Computed values

zirconium carbide (space group Fm-3m, #225), fluorine interstitial, F kicks out one C and occupies its site, F2 partial pressure of 1 bar, neglecting compound formation by PBEsol on rescaled r2SCAN geometries (remark: not checked against measurements; beyond the dilute limit, so only a formal value) -> base-10 logarithm of the solid solubility of fluorine at 100 °C in atoms per matrix atom 5.4, base-10 logarithm of the solid solubility of fluorine at 400 °C in atoms per matrix atom 1.6, base-10 logarithm of the solid solubility of fluorine at 800 °C in atoms per matrix atom 0.0